Formula, Symmetry, Case, Functional, Calculated band gap Eg [eV]
MoWCl6Br2, Imm2, -, HSE06, 1.02
Al5As2Sb3, R3m, "(11-20) surface, 8.4 Å film", HISS, 1.67
Zr4MoHfN6, "Pm, #6", -, rMS-RPBEl, 0.00
CuZr6As2, "P-62m, #189", -, r2SCAN+SOC, 0.00
MnCrSe4, "P2/m, #10", -, r2SCAN, 0.00
Pd6Ti2HfZr3, "Cmmm, #65", -, MS-PBEl, 0.00
Mg4PtPdGe2, P-6m2, "(11-20) surface, 8.8 Å film", PBEsol, 0.00
CoPt2Pd, R-3m, -, HSE06, 0.00